Simulation summary

Within ωB97M-V/SMD//B3LYP-D4 with no outer waters, [Ti(HCO₃)(OH)₃(H₂O)₂] in water (distorted octahedral, singlet, ligand bound by 1 O, protonated at O; ligand, in any protonation state: carbonate) is found to have a Wiberg bond index (WBI) for Ti–O(ligand) of 0.38, a lowest Ti–OH Wiberg bond index of 0.94, a max Wiberg BO for Ti–hydroxo bonds of 1.09, a WBI_min(Ti–OH2) of 0.24 and a largest Ti–O(water) Wiberg bond index of 0.25.